Calculations on MgTaN<sub>2</sub> (I4<sub>1</sub>/amd) with DFT-r2SCAN yield a density of states N(E) averaged over approximately E<sub>F</sub> ± 0.2 eV of 0.202 states/eV per atom. With DFT-PBEsol, we obtain for CaPbTi<sub>2</sub>O<sub>6</sub> (P4mm) an enthalpy of formation of -2.79 eV per atom. With DFT-r2SCAN, we obtain for InGa<sub>2</sub>AlSb<sub>4</sub> (P-42m) a lowest Γ-point phonon frequency excluding acoustic modes (imaginary reported as negative) of 48.83 1/cm, an average κ<sub>L</sub> at room temperature of 19.07 W/m·K, an in-plane (⊥ c) lattice thermal conductivity at room temperature of 19.09 W/m·K, a phonon thermal conductivity along the c-axis at room temperature of 19.02 W/m·K and a Tr(κ<sub>L</sub>)/3 at room temperature with zero isotopic mass variance of 19.30 W/m·K. Calculations on A-type yttrium oxide (P-3m1) with revTPSS yield a calculated minimum vertical band gap of 4.483 eV. Measurements on Y2O3 (Ia-3) find a band gap of 5.6 eV (approximate value).